Compound & Space group & System & Theory & Remark & Result \\
\hline
Nb$_2$Rh & #140 & (101) slab, film 6.0 angstroms in thickness & HISS & - & work function 4.29 eV \\
ScTiSi & - & (001) thin film, about 7 Å thick, orientation given in the ordered crystal's axes, with zirconium in place of the outermost scandium & DFT-PBEsol & - & mean nearest-neighbour distance 2.710 Å; thickness excluding van der Waals radii 4.633 Å; nearest-neighbour distance from a substitution site to the rest of the slab 2.746 Å \\
Mg$_2$Cd$_5$STe$_6$ & #8 & neutral $\mathrm{Mg_{Cd}}$ (site 1 of 5), supercell of 28 atoms & DFT-HSE06 & - & computed largest spacing between adjacent energy levels near the Fermi level 1.836 eV; computed electronic gap between occupied and empty levels 1.836 eV \\
Nb$_3$Ru$_5$B$_2$ & #127 & $\mathrm{P_{B}}$, 1 out of 8 & optPBE-vdW & doubtful: it includes the strain energy of another functional's geometry & ΔE$_{sub}$ 0.78 eV \\
SrPdF$_4$ & #140 & - & DD-RSH-CAM & - & computed electronic gap between occupied and empty levels 7.677 eV \\
YSc4Pd5 & P4/mmm & - & DFT-PBEsol & - & formation energy per atom -0.88 eV atom⁻¹ \\
SrInAlGe$_2$ & #156 & $\mathrm{Tl_{Al}}$, 1 out of 9 & HISS & - & density of states within about 0.4 eV of the Fermi energy 0.072 states/eV per atom \\
Hf$_2$PdAg$_3$ & #99 & $\mathrm{Au_{Pd}}$, 1 out of 4 & AM05 & - & density of states within about 0.4 eV of the Fermi energy 0.411 states/eV per atom \\
CaZnIn$_4$ & #63 & - & DFT-r2SCAN & - & length of lattice vector a 4.506 Å; b lattice parameter 17.46 Å; c-axis lattice parameter 7.485 Å; density 6.369 g cm⁻³; mean nearest-neighbour distance 2.912 Å; minimum atomic pair distance r$_{min}$ 2.744 Å \\
Co$_4$RhNiAl$_6$ & #44 & - & DFT-HSE06 & doubtful & formation energy per atom -0.71 eV atom⁻¹ \\
AlB2 & P6/mmm & (11-20) surface, 4.5 Å film & WC & - & density of states within about 0.2 eV of the Fermi energy 0.313 states/eV per atom \\
RhPt$_3$ & #139 & (100) slab, film 3.9 angstroms in thickness & DFT-r2SCAN & - & surface energy per unit area 2.18 J/m² \\